DFT results

Crystal; Symmetry; Method; Formation energy [eV/atom]
MoNiB; Pnma; DFT-r2SCAN; -0.40
BaIr₂P₂; I4/mmm; DFT-PBE; -0.87